scalar-relativistic PBE0 predicts that an isolated B⁰–V⁰ atom pair (lowest state found, referenced to the free atoms) (remark: not checked against measurements) has an E<sub>int</sub> at R = 1.4 Å of 0.571 eV, an E<sub>int</sub> at R = 1.5 Å of -0.456 eV and an E<sub>int</sub> at R = 1.6 Å of -0.994 eV.

DD-RSH-CAM gives a substitutional W atom in diamond (carbon) (remark: spin-orbit coupling matters here, and is left out; less sure for a partly filled d or f shell) a double donor level (+1/+2) above E<sub>v</sub> of 0.57 eV, a double donor level (+1/+2) below E<sub>c</sub> of 4.98 eV, a donor level (0/+1) above E<sub>v</sub> of 1.34 eV and a donor level (0/+1) below E<sub>c</sub> of 4.22 eV.

HSE06 + Boltzmann transport with a constant mean free path predicts that the yttrium rhodium silicide Y<sub>2</sub>RhSi<sub>3</sub> in P6<sub>3</sub>/mmc, no. 194 (r²SCAN geometry) (remark: not checked against measurements) has a transverse Lorentz-force magnetoresistance Δρ/ρ (mean over three axes, B × MFP = 100 T nm) of 4.2 %, a transverse Lorentz-force magnetoresistance Δρ/ρ (mean over three axes, B × MFP = 1000 T nm) of 97 %, an orbital Δρ/ρ (B ∥ I, three-axis average, Bℓ = 100 T nm) of 1.8 % and an orbital Δρ/ρ (B ∥ I, three-axis average, Bℓ = 1000 T nm) of 22 %.

r2SCAN-D4//PBE0-D3(BJ) gives the gas-phase reaction AsH2(NMe2) → AsH2 + NMe2 (remark: not checked against measurements) a reaction enthalpy for bond cleavage at 298 K of 200.7 kJ mol⁻¹.

r2SCAN gives the La-Mg-Ir compound La<sub>4</sub>MgIr in F-43m, no. 216 a lattice constant a of 14.420 Å.

r2SCAN on r2SCAN+rVV10 geometries gives a Br atom (bonded to Br; one of 2 alike) of gaseous bromine (Br2) (isolated, in vacuum) a Bader charge on Br in the ground state of 0.00 e and a q<sub>Bader</sub>(Br) with the core hole (hole charge included) of 0.53 e.

PBE0-D3(BJ)//ωB97X-D3(BJ) predicts that gaseous RhO2 (name: rhodium dioxide) (remark: not checked against measurements) has a vertical first electron affinity of 2.50 eV and an adiabatic electron affinity (AEA) of 2.57 eV.

rev-vdW-DF2//r2SCAN+rVV10 predicts that the reaction O-H* + AlMe3 → O-AlMe2* + CH4 (first ligand exchange) on amorphous SiO<sub>2</sub> with a surface OH density of 4.1 nm⁻² (cell area 1.45 nm²) (remark: not checked against measurements; one patch of a glass that a learned potential made) has an E(pre-reaction complex) − E(surface) − E(gas-phase reactant) of -0.98 eV, a reaction energy with reactants and products at infinite separation of -2.35 eV, a ΔE from infinitely separated reactants to infinitely separated products for the best of the sites tested of -2.55 eV, an energy of the adsorbed products relative to the separated reactants, prior to desorption of -2.43 eV and a desorption energy E<sub>des</sub> of the gaseous product of 0.08 eV.

r2SCAN+rVV10 gives HfO<sub>2</sub>:In,Nb (12.5 and 12.5 cat%, respectively) in the monoclinic P21/c phase (zero external stress, random alloy modelled by one Hf<sub>24</sub>In<sub>4</sub>Nb<sub>4</sub>O<sub>64</sub> SQS) a mass density of 9.324 g/cm³ and an effective polar optical phonon frequency of 335 cm-1.

r2SCAN predicts that interstitial Pd in 4H-carborundum has a shortest Pd–C bond length, q = +2 of 1.85 Å, a shortest Pd–C bond length, q = +1 of 1.95 Å and a shortest Pd–C bond length, q = 0 of 1.99 Å.

r2SCAN gives an O atom (bonded to 2 Ga and 1 Zn; 3.00 Å from the defect) at an O vacancy holding one H (charge +1; as H on metal; the missing O was bonded to 1 In, 1 Ga and 2 Zn; nearest metals Zn at 2.0 Å, Zn at 2.0 Å, Ga at 2.2 Å, In at 2.9 Å and Zn at 3.1 Å) in amorphous In-Ga-Zn-O (In:Ga:Zn = 2:1:2) (remark: not checked against measurements; a learned potential made the glass; includes a lasting rearrangement of the glass; without the cell's charged background, about 0.2 eV higher per unit of positive charge; with the core hole its sign may differ) an O 1s BE shift (initial state only) vs. mean O BE of the defect-free film of 0.60 eV and a change in the atom's initial-state O 1s binding energy on introducing the defect of 0.36 eV.

PBEsol ΔSCF on r2SCAN+rVV10 geometries gives a Ga atom (in C2H6Ga; bonded to 2 C, and to 2 O of the surface) of reacted GaMe3 (split into C2H6Ga (on O) and CH3 (on Ga)) on amorphous InGaZnO<sub>4</sub> with 6.9 OH groups/nm² (θ = 0.86 nm⁻²) (remark: its lab check passed, but had no case like this; one small patch, and a learned potential made the glass; the surface is metastable, as it has a lower form; other products may be lower) a gallium 2p3/2 core-electron binding energy shift (ΔCEBE) from the same level in the substrate of 0.14 eV.